DFT results

Q: What does scalar-relativistic ωB97M-V give for a single gas-phase pair of neutral Se and Rh atoms (lowest electronic state found, spin-unrestricted) (remark: unlike r2SCAN's)?
A: The net number of unpaired spins at a separation of 1 Å is 1 and the net number of unpaired spins at a separation of 1.6 Å is 3.

Task: estimate the DD-r²SCAN result for substitutional C on the O site in monoclinic hafnium dioxide (in its lowest form at each charge) (remark: not checked against measurements).
Answer: relaxation volume for q = +1, E_F at the VBM 2.0 Å3 and defect relaxation volume in charge state +1 at E_F = E_CBM 3.3 Å3

Q: What does transition-state theory on rev-vdW-DF2//r²SCAN+rVV10 give for WF6 adsorbed on a full inhibitor layer of aniline (bound by aniline + OH* → C6H6N* + H2O; 4.5 per nm²) on a-Al2O3 with a surface OH coverage of 7.2 per nm² (1.11 nm² cell, gas at 10 Pa) (remark: not checked against measurements; one patch of a glass that a learned potential made; the slab has a lower form; with estimated vibrations)?
A: The base-10 logarithm of the equilibrium fractional coverage of the intact adsorbate at 400 °C, without reactions is -10.6.

Q: What does scalar-relativistic Hartree-Fock give for a single gas-phase pair of neutral Mg and Y atoms (lowest electronic state found, spin-unrestricted) (remark: unlike r2SCAN's)?
A: The net number of unpaired spins at a separation of 2.4 Å is 1, the net number of unpaired spins at a separation of 2.6 Å is 1 and the net number of unpaired spins at a separation of 2.8 Å is 1.

Q: What does ωB97X-D3(BJ) give for gaseous Mo(CO)5(PF3)⁻ (doublet, anion of: pentacarbonyl(trifluorophosphine)molybdenum)?
A: The zero point energy (ZPE) is 1.350 eV.

Task: estimate the rev-vdW-DF2 result for a 4-atom W cluster on monolayer MoSe2 (lowest form found, unreacted with the surface) (remark: the same calculation in r2SCAN+rVV10 missed its lab check; rests on an intact structure that is metastable against reacting with the surface).
Answer: average adatom–adatom binding energy per atom of the cluster, isolated-adatom reference (positive = attractive) 3.31 eV, energy cost of splitting off one atom as an isolated adatom 5.25 eV, ΔE per atom relative to bulk metal 3.68 eV, per-atom atomization energy of the supported cluster, to free atoms and the bare surface 5.05 eV and fragmentation energy into adsorbed clusters of 2 and 2 atoms 5.97 eV

Task: estimate the rev-vdW-DF2 result for single-layer MoS2 stacked on polar single-layer CuGaP2Se6 (2×2 on 1×1 cells, the polar layer strained to fit, the polar layer's dipole away from MoS2, which lies on its side without the Cu) (remark: not checked against measurements).
Answer: valence band maximum with respect to the top-surface vacuum level -5.929 eV and conduction band edge with respect to the vacuum level above the slab -5.043 eV

Q: What does r2SCAN give for an O atom (bonded to 2 In and 2 Zn; 3.37 Å from the defect) at an O vacancy holding two H (charge +2; as one H on metal and a hydroxyl; the missing O was bonded to 2 In and 2 Zn; nearest metals Zn at 2.0 Å, In at 2.1 Å, In at 2.6 Å, Zn at 3.0 Å and Zn at 3.0 Å) in a-In-Zn-O (cation ratio In:Zn = 1:2) (remark: such values missed their lab check; a learned potential made the glass)?
A: The ¹⁷O C_Q is 2.44 MHz and the EFG asymmetry parameter η is 0.35.

Q: What does r²SCAN+rVV10 give for TiO2 (anatase, 8 f.u. cell, 1 Si in place of Ti) (stress-free, space group P-42m) (remark: not checked against measurements)?
A: The normalised weight w_O at the valence band edge is 0.95, the normalised weight w_Ti at the valence band edge is 0.05 and the proportion of the conduction band edge derived from titanium states is 0.98.

Task: estimate the transition-state theory with Eckart tunneling on ωB97M-V//ωB97X-D3(BJ) result for the gas-phase protolysis WH2Cp2 + HCOOH → WH(HCOO)Cp2 + H2 (remark: this method missed its lab check on rates).
Answer: log10 of the high-pressure-limit rate constant (cm³ molecule⁻¹ s⁻¹) at 100 °C -34.8, log10 of the high-pressure-limit rate constant (cm³ molecule⁻¹ s⁻¹) at 200 °C -30.4, log10 of the high-pressure-limit rate constant (cm³ molecule⁻¹ s⁻¹) at 300 °C -27.4 and log10 of the high-pressure-limit rate constant (cm³ molecule⁻¹ s⁻¹) at 400 °C -25.3

Q: What does optB88-vdW//rev-vdW-DF2 give for the reaction Rh(CH2CHCCH2)(Cp)* → Rh(Cp)* + CH2CHCCH2* on Rh(111) (remark: this method puts whole depositions too far uphill)?
A: The reaction energy relative to isolated adsorbed species, without coadsorbate interactions is 0.06 eV.

Q: What does HSE06 on r²SCAN geometries give for an O atom (bonded to 3 In and 1 Ga; 3.44 Å from the defect) at an O vacancy (charge 0; the missing O was bonded to 1 In, 1 Ga and 2 Zn; nearest metals Ga at 1.7 Å, In at 1.8 Å, Zn at 1.9 Å, Zn at 2.8 Å and Zn at 2.9 Å) in a-InGaZnO (In:Ga:Zn = 5:1:6) (remark: such values missed their lab check; a learned potential made the glass; the sign means little, as η is near 1)?
A: The ¹⁷O C_Q is -1.50 MHz.

Task: estimate the PBE0-D3(BJ)//ωB97X-D3(BJ) result for the gas-phase electron-impact dissociative ionization e + GeH2 → GeH⁺ + H + 2e (remark: not checked against measurements).
Answer: thermodynamic threshold (T = 0 K) 10.65 eV

Task: estimate the ωB97M-V//r²SCAN+rVV10 result for XeF2 adsorbed on the α-cristobalite SiO2 (101) surface with 2.4 OSiMe3 nm⁻² and 2.4 OH nm⁻² (coverage 0.61 per nm², intact) (remark: not checked against measurements; distant slab atoms move, so it may depend on the cell's size; one of several forms of this termination; at best metastable, as a reacted form is lower in r2SCAN+rVV10).
Answer: adsorption energy, negative when adsorption is favourable -0.64 eV

Q: What does r²SCAN-D4//ωB97X-D3(BJ) give for the gas-phase dissociative ionization e⁻ + Ta(iPr)F4 → TaF4 + iPr⁺ + 2 e⁻ (remark: not checked against measurements)?
A: The thermodynamic threshold (T = 0 K) is 9.99 eV.

Q: What does B2GP-PLYP-D3(BJ)//ωB97X-D3(BJ) give for the gas-phase dissociative electron attachment e⁻ + TeCl(NHMe) → TeCl + NHMe⁻ (remark: not checked against measurements)?
A: The thermodynamic threshold (T = 0 K) is 1.82 eV.